Relaxed structures from a DFT study of the reaction Zr-O-H* + Sn(NMe2)4 → Zr-O-Sn(NMe2)3* + HNMe2 (next cycle's ligand exchange; following O-H* + ZrCl4 → O-ZrCl3* + HCl and then O-ZrCl3* + H2O → O-ZrCl2(OH)* + HCl and then O-ZrCl2(OH)* + H2O → O-ZrCl(OH)2* + HCl and then O-ZrCl(OH)2* + H2O → O-Zr(OH)3* + HCl; the grafted Zr is bonded to one O and one OH of the surface) on α-cristobalite SiO2(101) with 4.9 single silanols per nm²

They can include metastable forms, forms that only their symmetry keeps from distorting, and reference structures, such as a clean host or a free molecule. Many lattices were held, and may come from another functional. Learned potentials proposed many of the starting structures, and made any amorphous part.

A slab (6 C, 35 H, 3 N, 67 O, 32 Si, 1 Sn and 1 Zr atoms), relaxed in r2SCAN+rVV10 with the first 40 atoms held:
145
Lattice="12.8567 0 0 -2.0524 12.6918 0 0 0 30" pbc="T T F"
H 7.08 2.814 6
H 3.353 5.987 6
H -0.375 9.16 6
H 8.755 12.333 6
H 1.73 0.184 6.474
H 10.859 3.357 6.474
H 7.132 6.53 6.474
H 3.405 9.703 6.474
O 5.86 1.102 7.332
O 2.133 4.275 7.332
O 11.262 7.448 7.332
O 7.535 10.621 7.332
Si 6.589 2.542 7.355
Si 2.862 5.715 7.355
Si -0.866 8.888 7.355
Si 8.264 12.061 7.355
Si 2.254 0.294 7.843
O 9.266 0.518 7.774
Si 11.383 3.467 7.843
O 5.539 3.691 7.774
Si 7.656 6.64 7.843
O 1.812 6.864 7.774
Si 3.929 9.813 7.843
O 10.942 10.037 7.774
O 0 2.816 7.898
O 9.129 5.989 7.898
O 5.402 9.162 7.898
O 1.675 12.335 7.898
Si 5.232 0.017 8.345
O 2.383 1.84 8.29
Si 1.505 3.19 8.345
O 11.512 5.013 8.29
Si 10.634 6.363 8.345
O 7.785 8.186 8.29
Si 6.907 9.536 8.345
O 4.058 11.358 8.29
O 7.806 2.577 8.414
O 4.078 5.75 8.414
O 0.351 8.923 8.414
O 9.48 12.096 8.414
Si 1.651 8.064 8.846
Si 10.778 11.238 8.848
Si 9.108 1.72 8.852
O 10.408 2.677 8.867
Si 5.377 4.893 8.856
O 6.682 5.845 8.866
O 2.952 9.022 8.867
O -0.774 12.192 8.866
O 5.252 0.666 9.827
O 1.539 3.834 9.823
O 10.634 6.994 9.834
O 6.942 10.178 9.823
O 1.453 7.45 10.325
O 10.559 10.659 10.339
O 8.94 1.132 10.352
O 5.172 4.331 10.358
O 0.089 2.161 11.227
O 5.515 8.481 11.23
O 1.735 11.694 11.202
Si 4.572 0.415 11.268
Si 0.873 3.58 11.266
O 9.201 5.353 11.301
Si 9.988 6.769 11.295
Si 6.293 9.895 11.267
O -0.15 4.783 11.603
O 5.256 11.098 11.607
O 3.586 1.626 11.653
O 8.986 7.985 11.651
Si 1.957 7.677 11.844
Si 9.432 1.357 11.881
Si 5.663 4.531 11.891
Si 11.088 10.862 11.855
O -0.308 10.205 12.031
O 7.126 3.88 12.096
O 3.424 7.056 12.085
O 10.899 0.748 12.157
O 2.083 9.25 12.177
O -1.623 12.428 12.227
O 9.516 2.918 12.257
O 5.8 6.088 12.292
Si 1.228 10.618 12.315
O 5.754 0.393 12.391
Si 12.457 1.113 12.37
O 2.021 3.596 12.403
Si 8.657 4.283 12.396
O 11.171 6.776 12.401
Si 4.961 7.468 12.385
O 7.445 9.958 12.397
Si -0.364 5.914 12.745
Si 5.049 12.269 12.687
O 8.372 0.552 12.822
Si 3.348 2.755 12.803
O 0.904 6.921 12.816
Si 8.781 9.122 12.796
O 10.055 10.116 12.847
O 4.62 3.756 12.856
O -0.141 1.783 13.835
O 5.239 8.172 13.808
O 1.498 11.245 13.764
O 8.777 4.891 13.894
H 0.782 1.771 14.138
O 2.992 2.098 14.234
H 9.657 5.14 14.204
O -0.648 5.214 14.187
O 4.745 11.522 14.158
H -0.347 4.304 14.298
O 8.606 8.496 14.277
H 5.256 10.71 14.314
H 7.766 8.049 14.441
H 4.534 8.548 14.428
H 3.629 1.505 14.705
H 2.138 5.844 14.844
H 0.839 8.533 14.811
H -0.452 9.748 14.931
H 3.689 6.675 15.052
Zr 2.753 11.193 15.31
O 3.622 9.354 15.406
C 0.227 9.111 15.507
O 4.692 0.5 15.631
C 2.926 6.094 15.571
H 3.393 5.147 15.888
H -0.376 8.405 16.093
H 5.224 1.091 16.169
N 1.083 9.932 16.381
N 2.404 6.815 16.711
H 0.557 5.793 16.819
H -0.468 11.306 16.785
Sn 2.732 8.764 17.136
C 0.245 10.675 17.329
O 3.397 10.987 17.337
C 1.419 6.059 17.453
H 1.841 5.117 17.841
H -0.333 10.002 17.977
H 0.858 11.322 17.96
H 3.196 11.565 18.076
H 1.048 6.63 18.309
H 3.568 6.628 18.993
N 2.812 8.58 19.162
C 3.531 7.444 19.716
H 2.192 10.518 19.69
H 4.563 7.699 20.005
C 2.857 9.726 20.042
H 3.868 10.148 20.169
H 3.016 7.081 20.617
H 2.499 9.429 21.037
